DFT results

TaN (P-62m), Pd migration by the vacancy mechanism, on Ta's site, paired with a vacancy of Ta
functional: optB86b-vdW on r2SCAN geometries
remark: the same calculation in r2SCAN missed its lab check; may not be converged with the cell's size
diffusion activation energy at constant vacancy concentration: 3.69 eV

Al3Ru2 (I4/mmm), Ga diffusion via vacancies, on the Al sublattice, in a pair with one Al vacancy
functional: RPBE on r2SCAN geometries
remark: the same calculation in r2SCAN missed its lab check; an upper bound
diffusion activation energy at constant vacancy concentration: 0.76 eV